DFT results

ScPd4Sb in C2/m was studied in r2SCAN meta-GGA, where its colour CIELAB (L*) equals 74, its colour CIELAB (a*) equals 1, its colour CIELAB (b*) equals 0.00 and its colour CIELAB (C*) equals 1.
BaY2Pt9 in R-3m was studied in r2SCAN meta-GGA, where its colour CIELAB (L*) equals 82, its colour CIELAB (a*) equals -1, its colour CIELAB (b*) equals 5 and its colour CIELAB (C*) equals 5.
Within r2SCAN meta-GGA, Fe6GaGe (iron gallium germanide) in P-6m2 is found to have a colour CIELAB (L*) of 80, a colour CIELAB (a*) of 0.00, a colour CIELAB (b*) of 1 and a colour CIELAB (C*) of 1.
Within r2SCAN meta-GGA, CaCu2Al3 in Cmcm is found to have a colour CIELAB (L*) of 82, a colour CIELAB (a*) of 0.00, a colour CIELAB (b*) of -3 and a colour CIELAB (C*) of 3.
Sc2Mg2Ru in I4/mmm was studied in r2SCAN meta-GGA, where its colour CIELAB (L*) equals 80, its colour CIELAB (a*) equals 0.00, its colour CIELAB (b*) equals 6 and its colour CIELAB (C*) equals 6.
Within r2SCAN meta-GGA, Sc3RhIn2Al3 in P-62m is found to have a colour CIELAB (L*) of 76, a colour CIELAB (a*) of 2, a colour CIELAB (b*) of 5 and a colour CIELAB (C*) of 5.
Within r2SCAN meta-GGA, CaPd2Al9 in I41/amd is found to have a colour CIELAB (L*) of 86, a colour CIELAB (a*) of 1, a colour CIELAB (b*) of 1 and a colour CIELAB (C*) of 2.
Within r2SCAN meta-GGA, Rb2GdIrO6 (rubidium gadolinium iridium oxide) in Fm-3m is found to have a colour CIELAB (L*) of 68, a colour CIELAB (a*) of -1, a colour CIELAB (b*) of -12 and a colour CIELAB (C*) of 12.
Within r2SCAN meta-GGA, intermetallic CaPd5Ga7 in Imm2 is found to have a colour CIELAB (L*) of 81, a colour CIELAB (a*) of 3, a colour CIELAB (b*) of 4 and a colour CIELAB (C*) of 5.
intermetallic HfTiZnAl in P4mm was studied in r2SCAN meta-GGA, where its colour CIELAB (L*) equals 78, its colour CIELAB (a*) equals -1, its colour CIELAB (b*) equals 2 and its colour CIELAB (C*) equals 2.
intermetallic Ba2AgIn3Ga4 in P-4m2 was studied in r2SCAN meta-GGA, where its colour CIELAB (L*) equals 81, its colour CIELAB (a*) equals 1, its colour CIELAB (b*) equals 1 and its colour CIELAB (C*) equals 1.
intermetallic Zn17Al2 in R-3m was studied in r2SCAN meta-GGA, where its colour CIELAB (L*) equals 93, its colour CIELAB (a*) equals 0.00, its colour CIELAB (b*) equals 0.00 and its colour CIELAB (C*) equals 0.00.